Computed values

Calculations on MoOBr4 adsorbed on Si-terminated Mo5Si3(110) with rev-vdW-DF2 yield an intra-adsorbate Mo–O bond length of 2.04 Å.